DFT results

Task: estimate the r2SCAN ΔSCF result for the nearest metal to an H on metal at an O vacancy holding one H (charge +1) in In-Ga-Zn oxide (amorphous, 5:1:6 metal atomic ratio) (remark: not checked against measurements; a learned potential made the glass; without the cell's charged background, about 0.2 eV higher per unit of positive charge).
Answer: core-level Ga 2p binding-energy shift (relative to its element's mean in the defect-free film, mean over 6 sites where that is Ga) 0.23 eV, core-level Ga 2p binding-energy shift (relative to its element's mean in the defect-free film, lowest of 6 sites where that is Ga) -0.08 eV and core-level Ga 2p binding-energy shift (relative to its element's mean in the defect-free film, highest of 6 sites where that is Ga) 0.50 eV